Simulation summary

Crystal  Case  Theory  Remark  Bulk energy difference ΔE, parent phase minus monoclinic (P21/c) phase [meV per cation]
free-standing (101) slab of tetragonal (P42/nmc) HfO₂ with 5 cation layers  indexed with a = 3.6 Å, b = 3.6 Å, c = 5.2 Å, coverage of 3 HCl per 45 Å² on each surface  r2SCAN+rVV10  not checked against measurements  127.8
free-standing (001) slab of polar orthorhombic (Pca21) Hf₀.₅Zr₀.₅O₂ with 6 cation layers  polar axis along c, alternating Hf/Zr layers, uptake of 1 NH₃ per 26 Å² on each face, face polarity labels taken from the as-cut slab  LDA on r2SCAN+rVV10 geometries  not checked against measurements  43.9
free-standing (001) slab of polar orthorhombic (Pca21) ZrO₂ with 6 cation layers  bulk P ∥ c, 2 NH₃/face taken up in a 27 Å² cell, P+ and P− faces as cut  LDA on r2SCAN+rVV10 geometries  not checked against measurements  40.1